Simulation summary

Within r²SCAN, FrPdIO6 (P312) is found to have an oxygen electric field gradient (V_zz) of -14.7 ×10²¹ V/m², an electric field gradient asymmetry η at the oxygen nucleus of 0.68, an O quadrupolar coupling magnitude of 9.07 MHz and a highest NQR transition frequency for O of 2.53 MHz.
P1 S5 Y5 (C2/m, No. 12) was studied in r²SCAN, where its d_NN(Y–S) equals 2.70 angstrom and its d_NN(Y–P) equals 2.74 angstrom.
Within r2SCAN+rVV10 shifted to the HSE06 gap, HfSnS4 (C2/m) is found to have a theoretical energy difference ΔE (absorption onset minus band gap) of 0.96 eV, a direct optical absorption onset E_onset at 10 μm⁻¹ of 2.55 eV, a linear absorption coefficient (direct transitions, 589 nm) of 4.0 per μm and an ideal PCE at 0.5 μm absorber thickness (direct transitions only) of 10.8 %.
Within r²SCAN, the 193Ir nuclear gamma resonance (NGR) spectrum of In3 Ir1 Pt2 Y3 (P6̄2m, No. 189) is found to have an Ir Mössbauer isomer shift with respect to iridium metal of 0.41 mm/s.
Within r2SCAN+rVV10, TlSnSe3 (P-1) is found to have a NN Se–Se separation of 2.38 angstrom, a d_NN(Sn–Se) of 2.55 angstrom and a d_NN(Tl–Se) of 3.26 angstrom.
Within r²SCAN, Co1 Ga5 Hf1 (P4/mmm, No. 123) is found to have an average QTAIM atomic volume of Hf of 14.4 Å^3, an average QTAIM atomic volume of Co of 13.3 Å^3 and an average QTAIM atomic volume of Ga of 16.4 Å^3.
Hf1 N2 Ti1 (R3̄m, No. 166) was studied in r²SCAN, where its plasma energy equals 6.98 eV, its r.m.s. Fermi speed equals 7.12 ×10⁵ m/s, its ρλ equals 7.51 ×10⁻¹⁶ Ω m², its lowest plasma frequency ω_p equals 6.27 eV, its largest principal value of ω_p equals 7.31 eV and its figure of merit ρλ along the optimal transport axis equals 7.03 ×10⁻¹⁶ Ω m².
Within r²SCAN, Co1 Zn7 (Fm3̄m, No. 225) is found to have an unscreened Drude plasma energy of 6.58 eV, a lowest plasmon energy of 12.86 eV, a plasmonic FOM (−Re ε/Im ε) at 633 nm of 0.20, a fraction of incident sunlight absorbed by an opaque specimen of 31 %, a luminous transmittance of a 10 nm thick film of 12 % and an interband ε_2 averaged over 800–2500 nm of 35.
Within r²SCAN, Al1 Co3 Y2 (R3̄m, No. 166) is found to have a magnetic moment of 0.66 μB per atom.
Within r²SCAN, Mg2PdAu2 (C2/m) is found to have a theoretical electronic band gap E_g with SOC included of 0.00 eV.
Ba4 S1 Te3 (Pmmm, No. 47) was studied in r2SCAN+rVV10 shifted to the HSE06 gap, where its refractive index in the long-wavelength limit equals 2.29, its ε_inf equals 5.24, its real part of the complex refractive index at 589 nm equals 2.49, its long-wavelength Δn equals 0.006, its birefringence Δn at 589 nm equals 0.012 and its direct optical absorption onset E_onset at 1 μm⁻¹ equals 2.61 eV.
Within r²SCAN, Al3 Ba1 Ru1 (Pm3̄m, No. 221) is found to have a mean Bader effective charge Q_B of Ba of 1.00 e, a mean Bader effective charge Q_B of Ru of -4.55 e and a mean Bader effective charge Q_B of Al of 1.18 e.
Within r²SCAN, SrPdZn2Sn (Imm2) is found to have a strontium electric field gradient (V_zz) of 1.29 ×10²¹ V/m², an electric field gradient asymmetry η at the strontium nucleus of 0.47, a Sr quadrupolar coupling magnitude of 9.53 MHz, a highest NQR transition frequency for Sr of 1.56 MHz, a palladium electric field gradient (V_zz) of 6.77 ×10²¹ V/m² and an electric field gradient asymmetry η at the palladium nucleus of 0.47.
Al3 Ir1 Rh2 (P4/mmm, No. 123) was studied in r²SCAN, where its L* equals 72, its colour parameter a* equals 2, its colour coordinate b* equals 4 and its chroma in the CIE L*a*b* colour space equals 4.
Within r²SCAN, Au3 Mg4 (R3̄m, No. 166) is found to have a ρλ figure of merit along the worst transport axis of 23.9 ×10⁻¹⁶ Ω m².
Within r²SCAN, Zr4AuInN2 (P-6m2) is found to have a DOS at E_F of 0.41 per eV per atom.
Within r2SCAN+rVV10, C13H12N4O2 (P21/m) is found to have an effective mass m_n* for electrons 22° away from [101] of 1.2 m0, a m_e*[010] of 2.5 m0 and an effective mass m_n* for electrons 3° away from [101̄] of 3.0 m0.
Within r²SCAN, Ga2 Ir1 Rh1 Y1 (I4̄m2, No. 119) is found to have a shear modulus of elasticity of 53.0 GPa, an E-modulus of 141 GPa, a Poisson's coefficient ν of 0.33, a mass density of 9.84 g cm⁻³, a modulus of hydrostatic compression of 140 GPa and a universal anisotropy of 0.26.
F1 N1 Ra2 (R3̄m, No. 166) was studied in r2SCAN+rVV10, where its d_NN(Ra–N) equals 2.84 angstrom and its d_NN(Ra–F) equals 3.00 angstrom.
Bi4CoFe3O12 (P1) was studied in r2SCAN+U, where its magnetic moment equals 0.00 μB per atom.
C₁₂H₂₄N₁₀O₈Zn (P1̄, No. 2) was studied in r2SCAN+rVV10, where its elastic stiffness constant C44 equals 3.5 GPa, its elastic stiffness constant C55 equals 10.5 GPa, its elastic stiffness constant C66 equals 9.0 GPa, its elastic stiffness constant C14 equals 1.2 GPa, its elastic stiffness constant C15 equals 5.2 GPa and its elastic stiffness constant C16 equals 10.8 GPa.
Fe4 Pd4 Rh1 (I4/mmm, No. 139) was studied in r²SCAN, where its d_NN(Fe–Pd) equals 2.59 angstrom and its d_NN(Fe–Rh) equals 2.62 angstrom.
Within r2SCAN+rVV10, Ba6SbPo2I3 (C2/m) is found to have a Ba-5d N(E_F) per eV per Ba atom of 0.66, a Sb-5s N(E_F) per eV per Sb atom of 0.001, a Sb-5p N(E_F) per eV per Sb atom of 0.050, a Po-6p N(E_F) per eV per Po atom of 0.036 and an I-5p N(E_F) per eV per I atom of 0.029.
Within r2SCAN+U, PbMn3(BO3)4 (R32) is found to have a magnetic moment at the Mn site of 3.26 Bohr magnetons.
Rb3K3Te2S4 (P-62m) was studied in r2SCAN+SOC, where its hole-band spin splitting equals 0.00 meV and its spin splitting of the conduction band equals 0.00 meV.
I5 In1 Rb4 (I4, No. 79) was studied in r2SCAN+rVV10, where its distance to the convex hull equals 18 meV per atom, its E_coh equals 2.78 eV/atom, its mass density equals 3.84 g cm⁻³ and its formation enthalpy with spin-orbit coupling equals -1.440 eV/atom.
Ag2 Al1 La4 Zn1 (R3̄m, No. 166) was studied in r²SCAN, where its magnetisation μ_0M equals 0.042 T and its Fermi-level spin polarization equals 33 %.
Ag1 Br6 Sn1 Tl1 (P3̄1c, No. 163) was studied in r2SCAN+rVV10, where its thallium electric field gradient (V_zz) equals -1.39 ×10²¹ V/m², its electric field gradient asymmetry η at the thallium nucleus equals 0.00, its silver electric field gradient (V_zz) equals 1.84 ×10²¹ V/m², its electric field gradient asymmetry η at the silver nucleus equals 0.00, its tin electric field gradient (V_zz) equals -0.128 ×10²¹ V/m² and its electric field gradient asymmetry η at the tin nucleus equals 0.00.
Within r2SCAN+rVV10, BiAsTe3 (P21/m) is found to have an average electron effective mass of 0.24 m0.
Within r²SCAN, the 99Ru nuclear gamma resonance (NGR) spectrum of Ru6 Sc5 W1 (Cmmm, No. 65) is found to have a mean isomer shift δ with respect to metallic ruthenium of -0.08 mm/s.
LaRhCuSn2 (P4/nmm) was studied in r²SCAN, where its La-5d N(E_F) per eV per La atom equals 0.75, its La-4f N(E_F) per eV per La atom equals 0.093, its Rh-4d N(E_F) per eV per Rh atom equals 0.56, its Cu-3d N(E_F) per eV per Cu atom equals 0.084, its Sn-5s N(E_F) per eV per Sn atom equals 0.039 and its Sn-5p N(E_F) per eV per Sn atom equals 0.31.
Within r²SCAN, Al2 Pt3 Ti1 (Pmmm, No. 47) is found to have an atomic volume of 14.8 Å^3/atom.